Simulation summary

Formula, Space group, Functional, Aggregate shear-wave velocity VS [km/s], Debye temperature derived from elastic moduli [K]
Mn4Al4SiGe3, I4mm, SevenNet-l3i5 (machine-learned potential), 2.887, 395.0
Ba4Zn2Sb3P, Cm, PBEsol, 1.827, 189.4
Ti-Cu-Ag-Zn compound Ti8CuAgZn2, I4/mmm, PET-OMat-S (machine-learned potential), 2.849, 373.4
ZnTlInSnP4, I-4, PBEsol, 2.520, 289.1
Hf-Ti-Mo-Pt compound HfTiMoPt, I4/mmm, MACE-MPA-0 (machine-learned potential), 2.289, 297.1
MgHg2Zn2Te5 (magnesium mercury zinc telluride), Imm2, PBEsol, 1.609, 170.1
Ag2SiS3, Cmc2_1, PBEsol, 1.957, 240.0
InGaS2Te, Cc, PET-OMat-S (machine-learned potential), 1.726, 183.8
Na2In2Se3Te, C2, PBEsol, 1.221, 129.7
MgZnCd2STe3, Pm, PET-MAD-S 1.6+D3(BJ) (machine-learned potential), 1.789, 193.0
ScInO3 (scandium indium oxide), Pna2_1, PBEsol, 3.608, 529.0
Ga3NP2, Imm2, PBEsol, 3.648, 471.1